{"formula": "TiSnSe₄", "case": "two-dimensional structure, biaxial strain ε∥ = -1%", "xc": "rSCAN", "work function Φ [eV]": 5.81}
{"formula": "HgZnSiS₄", "sg": "I4̄", "xc": "PET-OMAD-S (machine-learned potential)", "remark": "without LO-TO splitting", "highest-frequency Γ mode without LO–TO splitting [cm⁻¹]": 517}
{"formula": "YBi", "sg": "Fm3̄m", "case": "keeping the YSb lattice", "xc": "DFT (LDA)", "electronic DOS in a window of about ±0.2 eV centered on the Fermi energy [states/eV per atom]": 0.151, "average electron speed at the Fermi level [10⁵ m/s]": 7.940}
{"formula": "MgZn₅O₆", "sg": "R3", "case": "biaxial ε∥ = -2%, (0001) plane", "xc": "DFT-PBE", "directional harmonic mean hole mass ⟨1/mh*⟩⁻¹ [m_0]": 0.633}
{"formula": "HfZrO4", "sg": "P-4m2", "case": "-1.5% biaxial strain in the (001) plane", "xc": "GW (G0W0 from LDA)", "calculated band gap [eV]": 6.21}
{"formula": "YMg₃", "sg": "Fm3̄m", "case": "P = 3 GPa", "xc": "PET-MAD-S 1.6 (machine-learned potential)", "volume per atom [Å3/atom]": 22.9}
{"formula": "GeSi2", "sg": "Imm2", "case": "-0.8% biaxial strain in the (001) plane", "xc": "HSE06@PBE", "calculated band gap [eV]": 0.99}
{"formula": "Ba₂FeNbO₆", "sg": "Amm2", "case": "biaxial ε∥ = -1.5%, (001) plane", "xc": "DFT-PBE", "lattice parameter a [Å]": 8.347, "unit cell dimension b [Å]": 5.633, "lattice parameter c [Å]": 5.761, "D_calc [g/cm3]": 6.368, "⟨dNN⟩ [Å]": 2.153, "shortest center-to-vertex distance in the Fe coordination polyhedron [Å]": 2.014}
{"formula": "Ba₄BiSb", "sg": "I4mm", "case": "biaxial ε∥ = -3%, (001) plane", "xc": "DFT-PBEsol", "remark": "doubtful", "electronic DOS in a window of about ±0.2 eV centered on the Fermi energy [states/eV per atom]": 0.731}
{"formula": "Sr₂Co₄AsSb₃", "sg": "Amm2", "xc": "DFT-PBE", "volume per atom [Å3/atom]": 20.6}
{"formula": "SrCa", "sg": "P4/mmm", "xc": "DFT-PBEsol", "E_form [eV atom⁻¹]": 0.02}
{"formula": "TiTa", "sg": "Pm3̄m", "xc": "DFT-r2SCAN", "volume per atom [Å3/atom]": 17.4}